Simulation summary

Task: estimate the r2SCAN meta-GGA result for the (001) surface plane of LiZr8CoPd8Pb8 (P-42m, tetragonal).
Answer: E_surf 1.36 J/m^2

Q: What does r2SCAN meta-GGA give for the (110) surface plane of Sr4MgPdSi2 (I4/mcm, tetragonal)?
A: The E_surf is 0.73 J/m^2.

Q: What does r2SCAN+rVV10 give for the (131) surface plane of Cd5InSb2As3 (Cc, monoclinic)?
A: The E_surf is 0.59 J/m^2.

Task: estimate the r2SCAN meta-GGA result for the (10-10) surface plane of ScMgCF (P63mc, hexagonal).
Answer: E_surf 1.22 J/m^2

Task: estimate the r2SCAN meta-GGA result for the (0001) surface plane of MnFeO3 (R3, rhombohedral) (remark: may be polar).
Answer: E_surf 1.06 J/m^2

Task: estimate the r2SCAN meta-GGA result for the (31-2) surface plane of Ti2V3N5 (C2/m, monoclinic).
Answer: E_surf 1.52 J/m^2

Q: What does r2SCAN meta-GGA give for the (01-18) surface of CdGaAsS (R3m)?
A: The E_surf is 0.58 J/m^2.

Q: What does r2SCAN meta-GGA give for the (201) surface plane of FeSi-type cobalt monosilicide (spin polarisation off)?
A: The E_surf is 2.25 J/m^2.